First-principles data

At the HSE06 level, the complex formed by sulfur incorporated on the oxygen sublattice and niobium incorporated on the hafnium sublattice in monoclinic HfO<sub>2</sub> (charge -1, spin 1, on the O site with 3 Hf at a mean 2.08 Å, about C1 symmetry, nucleus: Hf with 7 O at 2.05 to 2.26 Å, 3.31 Å from the atom with the most spin) (remark: hardly checked against measurements for such a metal; the isotropic part lacks core polarization) shows a ¹⁷⁷Hf A-tensor eigenvalue of smallest magnitude of 4.56 MHz, a hafnium-177 hyperfine interaction tensor eigenvalue with the middle absolute value of 4.88 MHz and a hafnium-177 hyperfine interaction tensor eigenvalue farthest from zero of 4.92 MHz.